Calculated properties

RPBE//rev-vdW-DF2 predicts that the reaction Ru(C6H6)(chd)* → Ru(cyclo[CH2CHCHCHCHCH])(C6H6)* + H* on Ru(0001) precovered with 5.0 O per nm² (1.59 nm² cell, chd: 1,3-cyclohexadiene) (remark: any barrier to entering the layer is left out) has a transition-state energy relative to the gas-phase reactant of 1.59 eV.

r2SCAN+rVV10//rev-vdW-DF2 gives the reaction MoCp(CO)2(NO)* → Mo(CO)2(NO)* + (Cp)* on Mo(321) precovered with 1.8 (Cp) per nm² (A = 1.67 nm²) (remark: the same calculation in rev-vdW-DF2 missed its lab check on clean surfaces' barriers; the barrier may be far too high, as the path may not begin at the reactant's lowest pose) a transition-state energy relative to the gas-phase reactant of -4.76 eV.

optB88-vdW//rev-vdW-DF2 predicts that the surface reaction SiH3OC(CF3)(CHC(CF3)(O))(ads) → hfac(ads) + SiH3(ads) on Rh(111) (hfac: hexafluoroacetylacetonate) (remark: the same calculation in rev-vdW-DF2 missed its lab check; it probably has a faster way to split; only an estimate, as no saddle converged; a reactant or product has no intact minimum) has a transition-state energy relative to the gas-phase reactant of -0.52 eV.